Computed values

Y2CoCrO6 (R-3) (on the lattice of La2CoCrO6) was studied in DFT-PBEsol, where its single-crystal elastic constant C44 equals 61.32 GPa, its largest local magnetic moment (spin contribution) equals 2.232 μ_B, its Poisson's ratio (Voigt–Reuss–Hill average) equals 0.254, its vL (polycrystal) equals 5.901 km/s, its polycrystalline transverse sound velocity equals 3.390 km/s and its Debye temperature (elastic) equals 502.9 K.
In3AlAs2Sb2 (P3m1) was studied in MACE-MPA-0 (machine-learned potential), where its single-crystal elastic constant C44 equals 17.16 GPa, its Poisson's ratio (Voigt–Reuss–Hill average) equals 0.311, its estimated Vickers hardness (empirical correlation) equals 2.932 GPa, its vL (polycrystal) equals 3.727 km/s, its polycrystalline transverse sound velocity equals 1.951 km/s and its Debye temperature (elastic) equals 206.6 K.
Fe5GaZn2 (P4/mmm) was studied in SevenNet-0 (machine-learned potential), where its single-crystal elastic constant C44 equals 75.19 GPa, its Poisson's ratio (Voigt–Reuss–Hill average) equals 0.356, its vL (polycrystal) equals 5.311 km/s, its polycrystalline transverse sound velocity equals 2.508 km/s and its Debye temperature (elastic) equals 361.4 K.
Cs2RuF6 (P-3m1) was studied in CHGNet 0.3.0 (machine-learned potential), where its single-crystal elastic constant C44 equals 6.42 GPa, its Poisson's ratio (Voigt–Reuss–Hill average) equals 0.320, its vL (polycrystal) equals 2.423 km/s, its polycrystalline transverse sound velocity equals 1.248 km/s and its Debye temperature (elastic) equals 154.4 K.